Calculated properties

W-Ni-Ru compound WNi2Ru2 (C2/m, #12); vdW-DF3-opt1; DOS near E_F (about ±0.4 eV): 1.092 states/eV per atom
Ca-Au compound CaAu7 (Fm-3m, #225); HSE06; DOS near E_F (about ±0.4 eV): 0.291 states/eV per atom
titanium tantalum carbide Ti3TaC2 (P63/mmc, #194), substitutional P on the C site, 1 in every 16 substituted; PBEsol; DOS near E_F (about ±0.4 eV): 0.613 states/eV per atom
Ba2CuO3 (Immm), La substituting for Ba, 1 in 10; r2SCAN (remark: doubtful: the average over energy may be far from the value at the Fermi level itself, and can even change the other way); DOS near E_F (about ±0.4 eV): 0.159 states/eV per atom